First-principles data

W (110), bare, reaction C4H11Si* → C4H9* + H2Si* at a full inhibitor layer of butylsilane (bound by SiH3(nBu) → SiC4H11* + ½ H2; 4.7 per nm²), surface cell area 1.48 nm² by transition-state theory on rev-vdW-DF2//r2SCAN+rVV10 (remark: r2SCAN+rVV10 missed its lab check on layers' densities and losses; a higher saddle may lie on the way; the products may lie far above their lowest places; with estimated vibrations) => log10 of the backward rate constant (s⁻¹) at 250 °C 9.2
TiN(111), with a full layer of O in the places of the next N, and H on one O in three, (1,3-cyclohexadiene)(p-cymene)ruthenium adsorbed, 0.93 nm² cell by optB88-vdW//r2SCAN+rVV10 (remark: not checked against measurements; crowded by its periodic images) => molecular ΔE_ads (negative for binding) -1.53 eV
adsorbate-free Rh(111) against model SiOCH (methylated a-SiO2, 2.8 Si-bound CH3 and 1.4 OH per square nanometre), initial uptake of bis(ethylcyclopentadienyl)ruthenium with no inhibitor, precursor partial pressure 10 Pa by transition-state theory on optB88-vdW//r2SCAN+rVV10 (no better than guessing on published processes) (remark: r2SCAN+rVV10 missed its lab check on sticking probabilities; first steps on ideal surfaces, not a film's selectivity; one patch of a glass that a learned potential made; the limits are for a further step that takes 1 s or no time; the slab may have a lower form; this approach missed its lab check on selectivity; uptake on Rh(111) may be too high; uptake on SiOCH may be too high) => lower limit of log10 of the uptake-rate ratio Rh(111)/SiOCH at 150 °C 14.4, upper estimate of log10 of the uptake rate on Rh(111) relative to SiOCH at 150 °C 18.1
hydroxylated monoclinic HfO2(-111), with 2.3 terminal OH and 2.3 bridging OH per nm², MoF6 adsorbed, 1.31 nm² cell by HSE06-D3(BJ)//r2SCAN+rVV10 (remark: not checked against measurements; includes a rearrangement of the surface; the adsorbed molecule has a nearly broken bond; the reference surface relaxed to a lower form) => molecular ΔE_ads (negative for binding) -2.52 eV
bare Ru(0001), reaction Ru(tmm)(CO)3 → C7H5O3Ru* + H* (by C-H scission; Ru(tmm)(CO)3 = tricarbonyl(trimethylenemethane)ruthenium) at a full inhibitor layer of phenol (bound by phenol → C6H5O* + ½ H2; 2.5 per nm²), 1.57 nm² cell by r2SCAN+rVV10 (remark: not checked against measurements) => apparent barrier (transition state vs. separated reactants) 1.52 eV, activation barrier from the adsorbed state 2.15 eV, shift of the transition-state energy by the inhibitor, inhibited less uninhibited surface, each at its best site 5.15 eV, E(adsorbed products) − E(separated reactants) 0.90 eV
amorphous Si3N4 surface with 4.3 NH2 nm⁻² and 4.3 NH nm⁻², tetrakis(dimethylamido)hafnium adsorbed on a full inhibitor layer of octylphosphonic acid (bound by OctPO3H2 + NH2* → PC8H18O3* + NH3; 4.3 per nm²), less one molecule per cell,, surface cell area 1.16 nm² by HSE06-D3(BJ)//r2SCAN+rVV10 (remark: not checked against measurements; one patch of a glass that a learned potential made; the reference layer relaxed to a lower form; the slab has a lower form) => molecular ΔE_ads (negative for binding) -0.67 eV
amorphous SiO2 with 4.1 OH per 100 Å² of surface, dicobalt hexacarbonyl tert-butylacetylene adsorbed on a full inhibitor layer of (dimethylamino)trimethylsilane (bound by SiMe3(NMe2) + H* → SiC3H9* + C2H7N; 2.8 per nm²), less one molecule per cell,, A = 1.45 nm², P = 10 Pa by transition-state theory on r2SCAN+rVV10 (remark: not checked against measurements; one patch of a glass that a learned potential made; the slab has a lower form; with estimated vibrations) => log10 of the equilibrium fractional coverage by the intact molecule at 250 °C, ignoring reactions -7.7
wurtzite CoO(0001) with 5.7 bridging OH per nm² (a model of native cobalt oxide), reaction [C4H9O3P]H* + MoO2Cl2 → [C4H9O3P]MoOCl2(OH)* at a full inhibitor layer of butylphosphonic acid (bound by BuPO3H2 → PC4H10O3* + H*; 2.8 per nm²), A = 1.40 nm², P = 10 Pa by transition-state theory on optB88-vdW//r2SCAN+rVV10 (remark: not checked against measurements; a chelated product may be lower; its electronic state is in doubt; the product can fall back, so it assumes a further step that takes 1 s; this method nearly closes the oxide's gap; with estimated vibrations) => log10 of the net turnover frequency in s⁻¹ at 250 °C, neglecting competing reactions -2.1, log10 of the net turnover frequency in s⁻¹ at 400 °C, neglecting competing reactions -4.5, log10 of the net turnover frequency in s⁻¹ at 550 °C, neglecting competing reactions -6.0